Simulation summary

* the reaction H2O2* → OOH* + H* on Rh(111) precovered with 1.3 hfac per nm², 1.57 nm² cell, hfac: hexafluoroacetylacetonate: optB88-vdW//rev-vdW-DF2 (remark: the same calculation in rev-vdW-DF2 missed its lab check on clean surfaces' barriers; any barrier to entering the layer is left out; only an estimate, as no saddle converged; a reactant or product has no intact minimum) ETS − E(gas-phase reactant) -0.11 eV